Simulation summary

| crystal | symmetry | case | functional | mean density of states in a window of roughly ±0.4 eV centred on EF [states/eV per atom] |
|---|---|---|---|---|
| Ag4Cu3Al | R3m, rhombohedral | indium at the silver position (InAg) (site 1 of 4), sublattice concentration 1/16 | GGA-PBEsol | 0.287 |